Calculated properties

The reaction Ru(dmbd)(CO)2* + H2 → RuH(CO)2(dmbd·H)* on hydroxylated monoclinic ZrO2(-111), with 4.5 bridging OH per nm², carrying the product of Ru(dmbd)(CO)3 → Ru(dmbd)(CO)2* + CO (surface cell area 1.33 nm², p = 10 Pa) was studied in transition-state theory on rev-vdW-DF2//r²SCAN+rVV10 (remark: not checked against measurements; an unconfirmed saddle; the product can fall back, so it assumes a further step that takes 1 s; with estimated vibrations), where its log₁₀ of the net reaction rate per surface site (s⁻¹) at 150 °C, side reactions ignored equals -15.9, its log₁₀ of the net reaction rate per surface site (s⁻¹) at 250 °C, side reactions ignored equals -14.8, its log₁₀ of the net reaction rate per surface site (s⁻¹) at 350 °C, side reactions ignored equals -14.1 and its log₁₀ of the net reaction rate per surface site (s⁻¹) at 450 °C, side reactions ignored equals -13.6. The reaction CoCp2 → C10H9Co* + H* (by C-H scission; CoCp2 = bis(cyclopentadienyl)cobalt) at a full inhibitor layer of (dimethylamino)trimethylsilane (bound by SiMe3(NMe2) → SiC5H14N* + ½ H2; 1.9 per nm²), less one molecule per cell, on pristine Ru(0001) (simulation cell cross-section 1.57 nm²) was studied in optB88-vdW//r²SCAN+rVV10 (remark: not checked against measurements; an unconfirmed saddle), where its transition-state energy relative to the separated reactants equals -1.07 eV, its activation barrier from the adsorbed state equals 0.30 eV and its shift of the transition-state energy by the inhibitor, inhibited less uninhibited surface, each at its best site equals 0.22 eV. The reaction [C4H10O3P]* + Ru(tmm)(CO)3 → [C4H10O3P]Ru(tmm)(CO)2* + CO (Ru(tmm)(CO)3 = tricarbonyl(trimethylenemethane)ruthenium) at a full inhibitor layer of butylphosphonic acid (bound by BuPO3H2 + OH* → PC4H10O3* + H2O; 3.4 per nm²) on amorphous MoO3 with 4.1 OH per nm² (a model of molybdenum's native oxide) (1.46 nm² cell, gas at 10 Pa) was studied in transition-state theory on r²SCAN+rVV10 (remark: not checked against measurements; an unconfirmed saddle; one patch of a glass that a learned potential made; with estimated vibrations), where its Arrhenius activation energy at 250 °C, relative to the adsorbed state equals 1.99 eV, its log₁₀ of the Arrhenius prefactor for the surface reaction starting from the adsorbed state, in s⁻¹, at 250 °C equals 14.0, its log10(k/s⁻¹) from the adsorbed state at 250 °C equals -5.1, its log10 of the back-reaction rate constant in s⁻¹ at 250 °C equals 8.9 and its log10 of the reactive sticking probability at 250 °C equals -18.6. Within r²SCAN+rVV10, bis(cyclopentadienyl)nickel adsorbed on a full inhibitor layer of aniline (bound by aniline → C6H6N* + ½ H2; 5.4 per nm²) on pristine Cu(111) (simulation cell cross-section 1.48 nm²) is found to have a minimum molecule–inhibitor H–H distance of 2.11 Å, a Ni height of the precursor above the pristine layer's top heavy atom of 3.7 Å and a net Bader charge on the adsorbed molecule of 0.05 e.